Computed values

reaction Al(hfac)* → Al* + hfac* on Al-terminated θ-CuAl2(001) precovered with 8.2 F per nm², 1.83 nm² cell, hfac: hexafluoroacetylacetonate by RPBE//rev-vdW-DF2 (remark: the surface itself rearranges; the barrier may be too high, as the path starts above the reactants' lowest state; the layer rearranges into a higher form than its reference, and a lower one may exist; may include a further rebuilding of the surface) => barrier height from the adsorbed reactant to the transition state 2.03 eV
the reaction NiCp(NO)* → Ni(cyclo[CCHCHCHCH])(NO)* + H* on Ni/Si-terminated NiSi(111) precovered with 4.3 I per nm², 1.16 nm² cell by optB88-vdW//rev-vdW-DF2 (remark: the same calculation in rev-vdW-DF2 missed its lab check on clean surfaces' barriers; the layer rearranges into a higher form than its reference, and a lower one may exist; the barrier may be too high, as the path starts above the reactants' lowest state) => barrier height from the adsorbed reactant to the transition state 2.22 eV
surface reaction AlI₃* → AlI₂* + I* over NiAl(110) (Al/Ni termination) at an acac coverage of 2.4 per nm², 1.64 nm² cell, acac: acetylacetonate by rev-vdW-DF2 (remark: this method missed its lab check on clean surfaces' barriers; it may split as it lands; the saddle has no imaginary mode on a rigid slab; DFT didn't follow the whole path) => barrier height from the adsorbed reactant to the transition state 0.05 eV
*BH₃ → *BH₂ + *H on Mo(110) predosed with oxygen to 10.7 atoms nm⁻², slab cell with a surface area of 1.12 nm² by rev-vdW-DF2 (remark: this method missed its lab check on clean surfaces' barriers; the layer rearranges into a higher form than its reference, and a lower one may exist; the layer has a lower arrangement that the search missed) => barrier height from the adsorbed reactant to the transition state 0.15 eV
reaction Rh(EtCp)(chd)* → Rh(cyclo[C(CHCH3)CHCHCHCH])(chd)* + H* on Rh(111) precovered with 1.3 (EtCp) per nm², 1.57 nm² cell, chd: 1,3-cyclohexadiene by RPBE//rev-vdW-DF2 (remark: the reactant is unbound in this method, so this means little) => barrier height from the adsorbed reactant to the transition state 0.71 eV
the reaction cyclo[CH(SiI3)CHCHCHCH]* → (Cp)* + SiI3* on Si-terminated Mo5Si3(110) by r²SCAN+rVV10//rev-vdW-DF2 (remark: the same calculation in rev-vdW-DF2 missed its lab check; the barrier may be far too high, as the path may not begin at the reactant's lowest pose; DFT didn't follow the whole path) => barrier height from the adsorbed reactant to the transition state 1.05 eV, transition-state energy relative to the gas-phase reactant -0.97 eV
reaction Al(EtCp)(CH3)* → Al(EtCp)* + CH3* on Al/Ru-terminated RuAl(110) by r²SCAN+rVV10//rev-vdW-DF2 (remark: the same calculation in rev-vdW-DF2 missed its lab check; an adsorbate's ring lies on the surface, and has nearly left its metal; the slab's lower magnetic state isn't used) => barrier height from the adsorbed reactant to the transition state 0.57 eV
SiH₃CH₃(ads) → CH₃(ads) + SiH₃(ads) on NiSi₂(111) (Si termination, Cl precoverage 9.5 nm⁻²), slab cell with a surface area of 1.15 nm² by r²SCAN+rVV10//rev-vdW-DF2 (remark: the same calculation in rev-vdW-DF2 missed its lab check on clean surfaces' barriers; the surface itself rearranges; the barrier may be too high, as the path starts above the reactants' lowest state; the layer rearranges into a higher form than its reference, and a lower one may exist) => barrier height from the adsorbed reactant to the transition state 3.36 eV
reaction Zr(cyclo[C(CH2)CHCHCHCH])* → Zr* + cyclo[C(CH2)CHCHCHCH]* on Si-terminated ZrSi2(021) (axes c < a < b) by RPBE//rev-vdW-DF2 (remark: a much lower path may exist) => barrier height from the adsorbed reactant to the transition state 2.68 eV
reaction Cu(vtms)* → Cu* + vtms* on Al/Cu-terminated η2-CuAl(001) (axes b < c < a), vtms: vinyltrimethylsilane, SiC5H12 by optB88-vdW//rev-vdW-DF2 (remark: the same calculation in rev-vdW-DF2 missed its lab check; DFT didn't follow the whole path) => barrier height from the adsorbed reactant to the transition state 0.36 eV
reaction Hf(NH2)Cp2Cl* → HfCp2Cl* + NH2* on Hf/N-terminated HfN(100) by rev-vdW-DF2 (remark: this method missed its lab check) => barrier height from the adsorbed reactant to the transition state 0.83 eV
reaction Co(acac)3* → Co(CH3C(O)CHC(CH2)O)(acac)2* + H* on Co/Si-terminated CoSi(100) precovered with 5.1 Cl per nm², 1.56 nm² cell, acac: acetylacetonate by optB88-vdW//rev-vdW-DF2 (remark: the same calculation in rev-vdW-DF2 missed its lab check on clean surfaces' barriers) => barrier height from the adsorbed reactant to the transition state 1.77 eV, transition-state energy relative to the gas-phase reactant 0.81 eV
Si₃H₈* dissociation to SiH₃SiHSiH₃* + H* over Si-precovered, Si-terminated tetragonal WSi₂(112) (9.6 adatoms/nm²), slab cell with a surface area of 1.24 nm² by optB88-vdW//rev-vdW-DF2 (remark: the same calculation in rev-vdW-DF2 missed its lab check on clean surfaces' barriers) => barrier height from the adsorbed reactant to the transition state 0.37 eV, transition-state energy relative to the gas-phase reactant -0.50 eV
ScBr₃* → ScBr₂* + Br* on Sc-precovered Al/Sc-terminated Al₃Sc(111) (10.3 Sc/nm²), slab cell with a surface area of 1.16 nm² by RPBE//rev-vdW-DF2 (remark: an adsorbed state may be short-lived; it may split as it lands) => barrier height from the adsorbed reactant to the transition state 0.47 eV
reaction Ti(C6H6)2* → Ti(cyclo[CCHCHCHCHCH])(C6H6)* + H* on Si-terminated C54-TiSi2(111) precovered with 5.5 I per nm², slab cell with a surface area of 1.82 nm² by r²SCAN+rVV10//rev-vdW-DF2 (remark: the same calculation in rev-vdW-DF2 missed its lab check on clean surfaces' barriers; the barrier may be too low, as DFT didn't follow the whole path) => barrier height from the adsorbed reactant to the transition state 0.98 eV
the reaction AlCl* → Al* + Cl* on Al-terminated D023-ZrAl3(110) by optB88-vdW//rev-vdW-DF2 (remark: the same calculation in rev-vdW-DF2 missed its lab check) => barrier height from the adsorbed reactant to the transition state 0.27 eV, transition-state energy relative to the gas-phase reactant -1.50 eV